Simulation summary

formula  space group  system  theory  remark  result
first transition state in the aqueous cleavage of the Si-N bond of SiCl(OH)2-NHSiH3 (a cluster model of nitride with leftover Cl) by water (helped by NH3)  -  3 further explicit waters, etchant at 1 mol/L, associative path; at this point: Si-O forms and 2 H transfers  ωB97M-V/SMD//B3LYP-D4  -  Wiberg bond order between the central Si and the leaving N 0.78; IAO charge on the central Si atom 1.72 e; IAO partial charge of the leaving nitrogen atom -1.18 e; Wiberg index of the developing Si···O bond 0.40
amorphous SiO2 with 4.1 OH per nm²  -  band of the bend of OH bonded to Si (mixed with the Si-O stretch of OH bonded to Si; one mode per cell) at the reacting site before the step O-H* + O-Hf(NEtMe)3* → (O)2Hf(NEtMe)2* + HNEtMe (earlier: Hf(NEtMe)4 binds at O-H and loses NEtMe as HNEtMe), 1.5 nm² cell  r2SCAN+rVV10  one small patch, and a learned potential made the glass  relative contribution of the named vibration to the band 45 %
HfSiO4  I41/amd  Bi on Hf's site, charge 0, spin 1/2, about D2d symmetry, nucleus: Si with 4 O at 1.62 to 1.63 Å, 3.03 Å from the atom with the most spin, mean of 2 alike  r2SCAN on HSE06 geometries  the isotropic part lacks core polarization  isotropic hyperfine constant a(²⁹Si) 5.07 MHz; b(²⁹Si) (A∥ = a + 2b) -0.53 MHz
a free-standing (0001) film of 6 cation layers cut from wurtzite (P63mc) ZnO  -  2×2 cell, with 2 × (OH⁻ added on the positive face and H⁺ added on the negative face) per 36 Å² cell  r2SCAN+rVV10  not checked against measurements; sensitive to the arrangement of H  difference in vacuum energy level, positively poled face minus negatively poled face -0.53 eV